PET-OMat-S (machine-learned potential) gives 2H-SiC [P63mc] (started as wurtzite) a Hill-averaged shear modulus GH of 186.4 GPa, an isotropic Young's modulus in the Voigt–Reuss–Hill (VRH) scheme of 431.0 GPa, an elastic constant C11 of 490.0 GPa, an elastic constant C12 of 99.67 GPa, an elastic constant C13 of 39.48 GPa and an elastic constant C33 of 542.1 GPa. When SiC (phase not stated) is measured, the shear modulus is 186 GPa and the Young's modulus is 420 GPa (ceramic).